the reaction CH2C(CH2)CHO* + O* → CH2C(CH2)CO* + OH* on Ru(0001) | optB88-vdW//rev-vdW-DF2 (remark: not checked against measurements) | reaction energy (each species adsorbed separately): 0.61 eV